DFT results

In$_2$Ge$_2$ScGaTe$_6$ [C2, No. 5] by GGA-PBEsol (remark: without LO-TO splitting) -> highest phonon wavenumber at q = 0 (without LO–TO splitting) 195 cm⁻¹
Ti$_2$Ge [I4/mcm, No. 140] by r2SCAN+SOC -> volume per atom 16.1 Å3/atom
TiSi$_3$C$_4$ [P$\bar{4}$m2, No. 115] by GLLB-SC -> calculated direct band gap 2.313 eV
Al$_3$GaGeO$_8$ [Cm, No. 8] by r2SCAN meta-GGA -> ε(0) 8.8
NbCo$_2$Zn [Fm$\bar{3}$m, No. 225], -1.2% equibiaxial strain in (001) by HSE06 hybrid DFT (remark: doubtful) -> lowest optical phonon frequency at Γ (imaginary shown as negative) 185.1 cm⁻¹
LaNbS$_4$ [P2/c, No. 13] by GGA-PBEsol -> polycrystalline shear modulus in the Voigt-Reuss-Hill approximation 25.60 GPa, E$_{Hill}$ 68.64 GPa, Hill-averaged Poisson ratio 0.341, polycrystalline longitudinal sound velocity 4.916 km s⁻¹, shear sound speed (polycrystalline) 2.416 km s⁻¹
K$_4$InI$_3$Br$_2$ [C2/m, No. 12], uniaxial strain ∥ [010]: +2% by r2SCAN meta-GGA -> lattice parameter a 15.36 Å, b lattice parameter 7.042 Å, cell length c 10.87 Å, mass per unit volume 3.232 g/cm3, average nearest-neighbour interatomic distance 3.359 Å, distance from indium to the closest atom in its first coordination shell 3.445 Å
Sc$_6$In$_3$PN$_2$ [C2/m, No. 12] by optB86b-vdW -> density of electronic states g(E) within roughly 0.4 eV on either side of the Fermi level 0.470 states/eV per atom